With r²SCAN, we obtain for monoclinic BaTi5O11 (space group P21/c) an electronic contribution to the dielectric constant from r2SCAN of 5.41.

With r²SCAN, we obtain for tetragonal SiS2 (space group I-42d) an electronic contribution to the dielectric constant from r2SCAN of 4.85.

With r²SCAN, we obtain for monoclinic Al2Te4O11 (space group P21/c) an electronic contribution to the dielectric constant from r2SCAN of 3.88.

With r²SCAN, we obtain for orthorhombic Mg2ZnSeS2 (space group Cmc21) an electronic contribution to the dielectric constant from r2SCAN of 4.45.